BaMnNb<sub>4</sub>O<sub>8</sub> (space group P4/m, #83) was studied in r²SCAN, where its ΔH<sub>f</sub> equals -2.59 eV per atom.
Within r²SCAN+rVV10, SnC (space group P-3m1, #164) is found to have a crystal density of 4.73 g/cc, a formation energy with respect to competing phases of 64 meV/atom, a cohesive energy per atom of 5.52 eV per atom and a DOS at E<sub>F</sub> of 0.15 per eV per atom.
Li<sub>2</sub>VO<sub>2</sub> (space group P-3m1, #164) was studied in r²SCAN+U, where its B<sub>0</sub> equals 123 GPa.
Ge<sub>2</sub>S<sub>3</sub>F<sub>2</sub> (space group P2, #3) was studied in r²SCAN+rVV10, where its total magnetic moment per atom equals 0.00 μ_B/atom.